Computed values

When an ultrathin sheet of ordered GaTe0.5Se0.5 (two monolayers in the same orientation, tellurium above gallium) is calculated with DFT-LDA, the computed bandgap energy is 0.81 eV.

We ran HSE06 hybrid DFT on an ultrathin sheet of WSeTe (2L, θ = 180°, Te-over-hollow registry) and found that its computed bandgap energy is 1.30 eV.

We ran PET-OMAD-S (machine-learned potential) on PdIr [P-3m1] ((4+4) SL) and found that its formation enthalpy is 0.07 eV per atom.

We ran HSE06 hybrid DFT on an ultrathin sheet of WSSe (double layer, interlayer rotation 180°, S at the Se top site) (remark: doubtful) and found that its EA is 3.12 eV.

When MgZnHgTe3 [Imm2] is calculated with r2SCAN meta-GGA, the mean atomic volume is 32.5 A^3/atom.

When In3AlN2Sb2 [Pmm2] is calculated with revTPSS, the computed bandgap energy is 0.00 eV.

We ran SCAN on ScVAlAs [Pm] (remark: doubtful: it includes the strain energy of another functional's geometry) and found that its formation enthalpy is -0.44 eV per atom.

We ran r2SCAN+D4 on an ultrathin sheet of BiSbSTe2 (two monolayers in the same orientation, tellurium above antimony) (remark: doubtful) and found that its ionization potential is 5.02 eV.

We ran DFT (PBEsol) on MnCoNi [I4mm] (remark: doubtful) and found that its mean atomic volume is 10.1 A^3/atom.

When Mn3Fe3SnGe [P-6m2] (1 + 1 superlattice) is calculated with MACE-MPA-0 (machine-learned potential), the bulk modulus is 89 GPa.

When ordered Al0.5Ga0.5As [P3m1] ((1+1) SL) is calculated with DFT (PBE), the arithmetic mean of the Voigt and Reuss shear moduli is 39.26 GPa and the Young's modulus (Voigt–Reuss–Hill average) is 97.84 GPa.

When ordered TiSi0.5Ge0.5 [Pmmm] is calculated with DFT (PBE), the mean atomic volume is 15.5 A^3/atom.